DFT results

| formula | space group | case | theory | result |
|---|---|---|---|---|
| trigonal PtSnZrS$_{6}$ | #156 | - | r²SCAN+rVV10 | E$_{f}$ -0.98 eV/atom |
| tetragonal La$_{2}$Na$_{2}$SbCl$_{5}$ | #139 | - | HSE06+D3(BJ) | calculated energy gap 0.48 eV |
| orthorhombic Al$_{6}$Co$_{6}$Ti | #71 | biaxially strained by +2% in the (001) plane | BEEF-vdW | net spin moment 0.29 Bohr magnetons per atom |
| orthorhombic InCoCa | #62 | constrained to the CaRhIn lattice | MACE-MPA-0 (machine-learned potential) | bulk modulus 40 GPa |